Computed values

Crystal	Space group	Case	Functional	Remark	Result	experiment
Na2LiZr3Rh3Sn3	Imm2	-	r2SCAN	-	hole effective mass (harmonic mean over directions) 0.574 mₑ; highest phonon frequency at q = 0 for the cell used in the calculation 387.5 cm^-1; ΔH_mix relative to LiZrRhSn (F-43m) and NaZrRhSn (F-43m) 4.118 meV atom⁻¹	-
Sc2InN	R-3m	-	r2SCAN	-	heat of formation -1.35 eV per atom	-
LiSnAs	R-3m	-2% biaxial strain in the (10-10) plane	HSE06	-	theoretical E_gap 0.00 eV	-
K2GeSeTe	P21/m	-	r2SCAN	-	ε_∞ (isotropic average) 5.645; orientationally averaged refractive index in the long-wavelength limit 2.376	-
AuAlS2	Ibam	-	HSE06+D3(BJ)	doubtful: it includes the strain energy of another functional's geometry	heat of formation -0.82 eV per atom	-
SrZn3In	I4mm	-	PBEsol	-	density 6.172 g cm⁻³; average nearest-neighbor distance ⟨d_NN⟩ 2.733 Å; cell parameter a 4.423 Å; c-axis lattice parameter 10.96 Å; average of the 18 shortest interatomic distances from the Sr site 3.539 Å	-
CuAsTe	Pmn21	-	SevenNet-0 (machine-learned potential)	-	G_H 12.36 GPa; Hill Young's modulus E_H 35.17 GPa; VRH Poisson's ratio 0.423; polycrystalline P-wave velocity 3.651 km s⁻¹; shear sound speed (polycrystalline) 1.335 km s⁻¹; θ_D from elastic constants 163.0 K	-
KLi2P	Pmmn	-	HSE06	-	theoretical smallest valence-to-conduction band gap at the same k-point 1.711 eV	-
In2SiS	R-3m	-	r2SCAN-L	-	mean atomic volume 22.0 A^3/atom	-
MnIr4	I4/m	-	HSE06	not the ground state	theoretical E_gap 0.00 eV	-
In3AlP3As	Pmm2	-	PBEsol	-	mean atomic volume 24.7 A^3/atom	-
Cd3Zn5S5Se3	P3m1	on the lattice of Mg3Zn5S5Se3	r2SCAN	-	average nearest-neighbor distance ⟨d_NN⟩ 2.391 Å; average of the 4 shortest interatomic distances from the Cd site 2.480 Å	-
gamma-Ni2SiO4	-	-	r2SCAN0	-	net spin moment 0.57 Bohr magnetons per atom	-
t-LaNbO4	-	+3% uniaxial strain along [001]	r2SCAN	-	cell parameter a 5.370 Å; c-axis lattice parameter 11.97 Å; density 5.691 g cm⁻³; average nearest-neighbor distance ⟨d_NN⟩ 1.971 Å; shortest O–neighbor distance in the first coordination shell 1.866 Å; longest O–neighbour distance in the first coordination sphere 1.866 Å	unstrained LaNbO4 (monoclinic, C2/c): density = 5.906 g/cm³ (powder, X-ray density, XRD unit cell)
Li2Tl2SSe3	C2	-	PBEsol	-	hole effective mass (harmonic mean over directions) 0.355 mₑ; G_H 12.15 GPa; Hill Young's modulus E_H 32.30 GPa; highest phonon frequency at q = 0 for the cell used in the calculation 378.3 cm^-1; VRH Poisson's ratio 0.330; polycrystalline P-wave velocity 2.932 km s⁻¹	-
ZrMoW4	F-43m	-	PET-OMAD-S (machine-learned potential)	-	bulk modulus B 243 GPa	-